Computed values

We ran r2SCAN on Sc3AlN (Pm-3m) and found that its plasma energy is 3.1 eV, its root mean square Fermi speed is 0.36 ×10⁶ m/s, its states of both spins at Fermi level is 0.49 per eV per atom, its electron phonon coupling lambda is 0.19, its transport electron phonon coupling is 0.21 and its phonon energy below which half of the transport coupling lies is 28 meV.
When intermetallic Th2Pd (I4/mcm, No. 140) is calculated with r2SCAN, the plasma energy is 3.9 eV, the root mean square Fermi speed is 0.40 ×10⁶ m/s, the coupling weighted logarithmic mean phonon energy is 7.9 meV, the coupling weighted root mean square phonon energy is 8.9 meV, the lambda times mean square phonon energy is 52 meV² and the phonon energy below which half of lambda lies is 8.1 meV.
When Fe3Co4Al (P4/mmm) is calculated with PBEsol, the plasma energy (carriers by spin, majority) is 5.0 eV, the states at Fermi level (carriers by spin, majority) is 0.18 per eV per atom, the electron phonon coupling lambda (carriers by spin, majority) is 0.11, the transport electron phonon coupling (carriers by spin, majority) is 0.11, the plasma energy (carriers by spin, minority) is 2.1 eV and the states at Fermi level (carriers by spin, minority) is 0.31 per eV per atom.
When NbNiAs2 (niobium nickel arsenide) (Pnma, No. 62) is calculated with r2SCAN, the plasma energy is 2.7 eV, the root mean square Fermi speed is 0.35 ×10⁶ m/s, the states of both spins at Fermi level is 0.36 per eV per atom, the electron phonon coupling lambda is 0.30, the transport electron phonon coupling is 0.31 and the phonon energy below which half of the transport coupling lies is 19 meV.